r2SCAN+rVV10+SOC predicts that a (110)-oriented Ir1 Pt1 W2 surface in P4/mmm (3.9 Å film) (remark: doubtful) has a density of states within about 0.2 eV of the Fermi level of 0.688 states/eV per atom.

r²SCAN gives Al1 C1 Cr2 in R-3m a density of states within about 0.2 eV of the Fermi level of 0.496 states/eV per atom, a mean Fermi velocity of 2.884 10⁵ m/s, a spin polarisation near the Fermi level of -45.36 % and a largest spin moment on one atom of 0.855 μB.

HSE06 predicts that a neutral Mg interstitial in Ca3Mg7Ag4 in C2/m (42-atom cell, from the pure elements) (remark: doubtful: it includes the strain energy of another functional's geometry) has a formation energy of 0.8 eV.

SOGGA predicts that Ru substituting for Co (site 2 of 10) in Co10NiCu in P3m1 (10% Ru) has a density of states within about 0.4 eV of the Fermi level of 1.023 states/eV per atom, a spin polarisation near the Fermi level of -40.53 %, a net spin moment of the cell of 14.35 μB and a largest spin moment on one atom of 1.658 μB.